Computed values

1. ZrNi4Cu [F-43m], neutral nickel antisite on the copper site (Ni(Cu)), vs. pure elements, 24 atoms/cell: hybrid DFT (HSE06) (remark: doubtful: it includes the strain energy of another functional's geometry) formation energy 0.3 eV
2. AlTeBr [P-1]: rev-vdW-DF2 volume 32 Å³/atom
3. Au2Zn3 [P-3m1], (11-20) surface, 8.6 Å film: DFT (PBEsol) surface energy 1.0 J/m2
4. palladium silicide [P31m], copper on the palladium site (Cu(Pd)) (4-fold site), 1-in-18 replacement: PET-OMat-S (machine-learned potential) substitution energy 0.9 eV
5. Fe3Co4, slab model of the (001) surface, slab thickness ca. 10 Å, Miller indices {100} referred to the underlying cubic lattice: DFT (LDA) density of states within about 0.2 eV of the Fermi level 0.630 states/eV per atom, spin polarisation near the Fermi level -35.72 %, largest spin moment on one atom 2.642 μB
6. Hf6CN [P-31c], neutral native carbon interstitial (C(i)), cell size N_atoms = 32: DFT (PBEsol) density of states within about 0.4 eV of the Fermi level 0.742 states/eV per atom
7. ScNi2 [Fd-3m], hafnium on the scandium site (Hf(Sc)), 1-in-8 replacement: MACE-MPA-0 (machine-learned potential) substitution energy 0.0 eV
8. TaPtS2Se2 [P3m1], iron on the tantalum site (Fe(Ta)), 1-in-4 replacement: r2SCAN+rVV10 substitution energy 2.1 eV